Simulation summary

r2SCAN+rVV10 gives a surface Al atom (bonded to 2 Al, and to 2 C and 2 Co of the adsorbate; 1.8 Å above the adsorbate-free surface's top heavy atom) beside reacted dicobalt hexacarbonyl tert-butylacetylene (rearranged) on adsorbate-free Al (111) facet (adsorption density 0.91 nm⁻²) (remark: other products may be lower) a shortest bond length Al-Al of 2.55 Å, a longest bond length Al-Al of 2.97 Å, a shortest bond length Al-C (to the adsorbate) of 2.12 Å, a longest bond length Al-C (to the adsorbate) of 2.14 Å, a shortest bond length Al-Co (to the adsorbate) of 2.45 Å and a longest bond length Al-Co (to the adsorbate) of 2.46 Å.